the Bethe-Salpeter equation (on r2SCAN's bands) run on CdF2·2H2O (C2/m) finished: total oscillator strength f_tot of the first bright exciton = 0.67 per nm³, energy of the lowest singlet exciton relative to the lowest triplet = 199.4 meV, f_osc (first bright exciton, optimal polarization) = 2.0 per nm³, BSE binding energy of the lowest singlet exciton = 1.170 eV, energy offset ΔE of the lowest optically bright exciton from the lowest singlet state = 0.000 meV, offset above S_1 of the lowest singlet exciton that is not optically dark = 0.000 meV
the Bethe-Salpeter equation (on r2SCAN's bands) run on tetragonal KBH4 finished: total oscillator strength f_tot of the first bright exciton = 2.05 per nm³, energy of the lowest singlet exciton relative to the lowest triplet = 440.9 meV, f_osc (first bright exciton, optimal polarization) = 3.1 per nm³, BSE binding energy of the lowest singlet exciton = 1.434 eV, energy offset ΔE of the lowest optically bright exciton from the lowest singlet state = 114 meV
the Bethe-Salpeter equation (on r2SCAN's bands) run on Rb2GeOS2 (C2/m) finished: total oscillator strength f_tot of the first bright exciton = 0.15 per nm³, energy of the lowest singlet exciton relative to the lowest triplet = 465.1 meV, f_osc (first bright exciton, optimal polarization) = 0.5 per nm³, BSE binding energy of the lowest singlet exciton = 0.990 eV, energy offset ΔE of the lowest optically bright exciton from the lowest singlet state = 0.000 meV, offset above S_1 of the lowest singlet exciton that is not optically dark = 0.000 meV
the Bethe-Salpeter equation (on r2SCAN's bands) run on CsInH4 (I41/amd) finished: total oscillator strength f_tot of the first bright exciton = 2.57 per nm³, energy of the lowest singlet exciton relative to the lowest triplet = 357.9 meV, BSE binding energy of the lowest singlet exciton = 0.843 eV, energy offset ΔE of the lowest optically bright exciton from the lowest singlet state = 226 meV